First-principles data

According to r²SCAN, Si: the Si(001) surface with 3 N and 2 O added, structure 52b744 has a total energy change from the initial state of -5.78 eV.